Fe2GaAs in No. 4 by DFT-LDA -> distance from gallium to the closest atom in its first coordination shell 2.358 Å, maximum distance from Ga to its first-shell neighbors 2.862 Å
Ga4Al2P3As3 in No. 8 by DFT (PBE) -> distance from gallium to the closest atom in its first coordination shell 2.392 Å, maximum distance from Ga to its first-shell neighbors 2.491 Å
GaAlN2 in No. 8 by DFT (PBE) -> distance from gallium to the closest atom in its first coordination shell 1.954 Å, maximum distance from Ga to its first-shell neighbors 1.976 Å
Ga5Al3N8 in No. 8 by DFT (PBEsol) -> distance from gallium to the closest atom in its first coordination shell 1.931 Å, maximum distance from Ga to its first-shell neighbors 1.964 Å
YGaAl4N6 in Cm by DFT (PBEsol) -> distance from gallium to the closest atom in its first coordination shell 1.922 Å, maximum distance from Ga to its first-shell neighbors 2.007 Å
InGaAl2AsP2Sb in No. 6 by DFT (PBEsol) -> distance from gallium to the closest atom in its first coordination shell 2.374 Å, maximum distance from Ga to its first-shell neighbors 2.582 Å
In7GaTe4Se4 in No. 6 by r2SCAN+D3(BJ) -> distance from gallium to the closest atom in its first coordination shell 2.507 Å, maximum distance from Ga to its first-shell neighbors 2.637 Å
SbGaSe2Te in No. 8 by PBE+D3(BJ) -> distance from gallium to the closest atom in its first coordination shell 2.614 Å, maximum distance from Ga to its first-shell neighbors 2.812 Å
InGaO3 in No. 8 by DFT (PBEsol) -> distance from gallium to the closest atom in its first coordination shell 1.874 Å, maximum distance from Ga to its first-shell neighbors 2.090 Å
Ga2Al2SbAs3 in No. 8 by DFT (PBE) -> distance from gallium to the closest atom in its first coordination shell 2.469 Å, maximum distance from Ga to its first-shell neighbors 2.642 Å
Sc2Ta2Al3GaSi4 in No. 5 by DFT (PBE) -> distance from gallium to the closest atom in its first coordination shell 2.692 Å, maximum distance from Ga to its first-shell neighbors 3.452 Å
In2GaAlN4 in No. 8 by DFT (PBE) -> distance from gallium to the closest atom in its first coordination shell 1.935 Å, maximum distance from Ga to its first-shell neighbors 2.030 Å
CdAlGaS4 in No. 82 by DFT (PBEsol) (remark: doubtful) -> distance from gallium to the closest atom in its first coordination shell 2.304 Å, maximum distance from Ga to its first-shell neighbors 2.304 Å
InGaS3 in No. 12 by DFT (PBE) -> distance from gallium to the closest atom in its first coordination shell 2.296 Å, maximum distance from Ga to its first-shell neighbors 2.348 Å
In4GaAl3N8 in Cm by DFT (PBE) -> distance from gallium to the closest atom in its first coordination shell 1.978 Å, maximum distance from Ga to its first-shell neighbors 2.118 Å
InGaAl2O6 in No. 8 by DFT (PBE) -> distance from gallium to the closest atom in its first coordination shell 1.936 Å, maximum distance from Ga to its first-shell neighbors 2.110 Å
GaVC2 in P3m1, +3.6% biaxial strain in the (0001) plane, other dimensions held by DFT (PBEsol) (remark: doubtful) -> distance from gallium to the closest atom in its first coordination shell 2.057 Å, maximum distance from Ga to its first-shell neighbors 2.136 Å
InGa3Al2N6 in No. 8 by r2SCAN meta-GGA -> distance from gallium to the closest atom in its first coordination shell 1.902 Å, maximum distance from Ga to its first-shell neighbors 2.002 Å
monoclinic GaAlO3 by DFT (PBEsol) -> distance from gallium to the closest atom in its first coordination shell 1.938 Å, maximum distance from Ga to its first-shell neighbors 2.070 Å
InGaS2, sheet, +1% uniaxial strain along a shortest lattice vector, other dimensions held by DFT (PBE) (remark: doubtful) -> distance from gallium to the closest atom in its first coordination shell 2.336 Å
In2Ga4Se3S3, two-dimensional crystal, +1.5% uniaxial strain along the shortest lattice vector by DFT (PBEsol) (remark: doubtful) -> distance from gallium to the closest atom in its first coordination shell 2.305 Å
GaAlAsP in No. 8 by r2SCAN meta-GGA -> distance from gallium to the closest atom in its first coordination shell 2.361 Å, maximum distance from Ga to its first-shell neighbors 2.455 Å
InGa2Al2As5 in Cm by r2SCAN meta-GGA -> distance from gallium to the closest atom in its first coordination shell 2.446 Å, maximum distance from Ga to its first-shell neighbors 2.475 Å
Ga5P2AsSb2 in No. 8 by DFT (PBEsol) -> distance from gallium to the closest atom in its first coordination shell 2.368 Å, maximum distance from Ga to its first-shell neighbors 2.634 Å
GaAl5As6 in No. 8 by DFT (PBE) -> distance from gallium to the closest atom in its first coordination shell 2.494 Å, maximum distance from Ga to its first-shell neighbors 2.504 Å
Mg2ScGa3O8 in No. 8 by DFT (PBE) -> distance from gallium to the closest atom in its first coordination shell 1.888 Å, maximum distance from Ga to its first-shell neighbors 2.126 Å
In2Ga5As2Sb5 in Cm by DFT (PBEsol) -> distance from gallium to the closest atom in its first coordination shell 2.473 Å, maximum distance from Ga to its first-shell neighbors 2.666 Å
Ga2Al2PSb3 in No. 6 by DFT (PBEsol) -> distance from gallium to the closest atom in its first coordination shell 2.398 Å, maximum distance from Ga to its first-shell neighbors 2.703 Å
BaSrGa4Te8 in C2 by DFT (PBEsol) -> distance from gallium to the closest atom in its first coordination shell 2.642 Å, maximum distance from Ga to its first-shell neighbors 2.653 Å
Ga8Se7S in No. 8 by PBE+D3(BJ) -> distance from gallium to the closest atom in its first coordination shell 2.381 Å, maximum distance from Ga to its first-shell neighbors 2.488 Å
InGa6AlN8 in No. 8 by DFT (PBEsol) -> distance from gallium to the closest atom in its first coordination shell 1.900 Å, maximum distance from Ga to its first-shell neighbors 1.995 Å
InGa3P3As in No. 8 by DFT (PBEsol) -> distance from gallium to the closest atom in its first coordination shell 2.344 Å, maximum distance from Ga to its first-shell neighbors 2.463 Å